Calculated properties

formula & symmetry & theory & average of the 4 shortest interatomic distances from the Se site [Å] \\
\hline
Au1 Li1 Se2 & C2/c, monoclinic & DFT (PBE) & 2.655 \\
Mg3 Se8 Zn5 & Pm, monoclinic & DFT (r2SCAN) & 2.500 \\
Cd3 Hg1 Se4 & Pm, monoclinic & DFT (PBEsol) & 2.639 \\
Cd7 Hg1 Se8 & Cm, monoclinic & DFT (PBEsol) & 2.641 \\